Within r2SCAN-L, CuNiO2 [I4122] (remark: doubtful: it includes the strain energy of another functional's geometry) is found to have an excess enthalpy over a mechanical mixture of P42/mmc CuO and P42/mmc NiO of 5.907 meV atom⁻¹.